Calculated properties

Calculations on NaCHN4·H2O (#51) with r2SCAN and r2SCAN+rVV10 yield an ε(0) of 3.9.

With r2SCAN, we obtain for Sr3BN3 (#123) an ε(0) of 19.4.

With r2SCAN, we obtain for Cu2ZnSiTe2Se2 (#42) an ε(0) of 12.3.

Calculations on Ca5MnO6 (C2/m) with r2SCAN+U and HSE06 yield an ε(0) of 17.4.

With r2SCAN+U and HSE06, we obtain for Li2MnSiO4 (Pmn21) an ε(0) of 6.4.

Calculations on Tl2PbHfS4 (#15) with r2SCAN and r2SCAN+rVV10 yield an ε(0) of 33.5.

Calculations on Y2SiO4S (#57) with r2SCAN yield an ε(0) of 15.8.

With r2SCAN, we obtain for BaHfSi3O9 (#188) an ε(0) of 8.6.